First-principles data

Within r2SCAN, HfNi4Ag (F-43m, #216) is found to have a calculated VBM–CBM gap of 0.0 eV.
Within sX-LDA, TaAlSi (Pmn21, #31) (m/n superlattice, m = 2, n = 2) is found to have a calculated VBM–CBM gap of 0.0 eV.
Ga2In2PAs3 (Pmm2, #25) was studied in HSE06, where its calculated VBM–CBM gap equals 0.8 eV.
Within HSEsol, Na2Sr2ZnHgBi2 (P-4m2, #115) (m/n superlattice, m = 3, n = 3) is found to have a calculated VBM–CBM gap of 0.5 eV.
Within r2SCAN, CsKRuI6 (R-3m, #166) (m/n superlattice, m = 2, n = 2) is found to have a calculated VBM–CBM gap of 0.0 eV.
Within HSE06, Ti6AlSn (P-3m1, #164) (m/n superlattice, m = 2, n = 2) is found to have a calculated VBM–CBM gap of 0.0 eV.
rock-salt HfN (Fm-3m) was studied in HSE06, where its calculated VBM–CBM gap equals 0.0 eV. As measured, it has a band gap of 0 eV (a metal, no gap).
Within PBEsol, Pt6AlGa (R-3m) (2 + 2 superlattice) is found to have a calculated VBM–CBM gap of 0.0 eV.